LiBiPd2O4 in #129, electron transport by HSE06 with spin–orbit coupling → 900 K Seebeck coefficient when doped to 1e+18 carriers per cubic centimeter -618 uV/K, 900 K Seebeck coefficient when doped to 1e+19 carriers per cubic centimeter -420 uV/K, 900 K Seebeck coefficient when doped to 1e+20 carriers per cubic centimeter -231 uV/K, 900 K Seebeck coefficient when doped to 1e+21 carriers per cubic centimeter -95 uV/K
wurtz-stannite Li2CdGeO4 by r2SCAN → average self-force constant of Li 78 N/m, average self-force constant of Cd 155 N/m, average self-force constant of Ge 585 N/m, average self-force constant of O 231 N/m
BaSrTi2O6 in #107 by r2SCAN → average high-frequency dielectric constant ε∞ 5.50 [measured: Ba0.5Sr0.5TiO3 (alloy, Pm-3m): electronic permittivity = 5.48 (298 K, square of refractive index, film deposited at 50% OMR, refractive index squared)]
Na2Co(HPO3)2 in P212121 by r²SCAN+U → phonon free energy at 50 K 107 meV/atom, phonon free energy at 100 K 105 meV/atom, phonon free energy at 200 K 96 meV/atom, phonon free energy at 298 K 81 meV/atom, phonon free energy at 600 K 3 meV/atom, phonon free energy at 1000 K -150 meV/atom
In2GeSe in #122, holes by HSE06 with spin–orbit coupling → 300 K Seebeck coefficient when doped to 1e+18 carriers per cubic centimeter 532 uV/K, 300 K Seebeck coefficient when doped to 1e+19 carriers per cubic centimeter 339 uV/K, 300 K Seebeck coefficient when doped to 1e+20 carriers per cubic centimeter 174 uV/K, 300 K Seebeck coefficient when doped to 1e+21 carriers per cubic centimeter 60 uV/K
rock-salt ScAs in Fm-3m by r²SCAN with spin–orbit coupling (remark: The undoped crystal's own electrons and holes change the coefficient by 10 μV/K or more up to 10²¹ per cm³ at 300 K, up to 10²¹ at 600 K and up to 10²¹ at 900 K, and the second set's often at heavier doping and lower temperature too. Those values, of which some even have their sign reversed, hang on the overlap, and on giving electrons and holes the same relaxation time. r2SCAN can close a real gap. HSE06 gives these bands no gap) → intrinsic S at 300 K -5 uV/K, intrinsic S at 600 K -10 uV/K, intrinsic S at 900 K -14 uV/K
Mg2Mn3O8 in #12, at T = 600 K by r²SCAN+U → lattice thermal conductivity along the a axis within a single 100 nm grain 4.5 W m⁻¹ K⁻¹, lattice thermal conductivity κL of an individual 100 nm crystallite along the b axis 7.1 W m⁻¹ K⁻¹, c-axis lattice thermal conductivity of a single 100 nm grain 7.8 W m⁻¹ K⁻¹
CsSbS2 in #14 by r²SCAN+rVV10 → phonon free energy at 50 K 24 meV/atom, phonon free energy at 100 K 16 meV/atom, phonon free energy at 200 K -13 meV/atom, phonon free energy at 298 K -52 meV/atom, phonon free energy at 600 K -217 meV/atom, phonon free energy at 1000 K -494 meV/atom
Ti3O3N2 in Cmc21, at 300 K by r2SCAN → phonon frequency below which 50% of the heat is carried 75 cm⁻¹, phonon frequency below which 90% of the heat is carried 253 cm⁻¹
zinc-blende CoO in #216 by r²SCAN+U → average self-force constant of Co 188 N/m, average self-force constant of O 203 N/m
cubic Y2O3, at T = 600 K by r2SCAN → median mean free path of heat carriers 58 nm, thermal-conductivity-weighted median phonon group velocity 3.4 km s⁻¹, median relaxation time of heat-carrying phonons 13 ps
ordered SrTe0.5Se0.5 in #166 by r²SCAN+rVV10 → ΔHf -2.20 eV per atom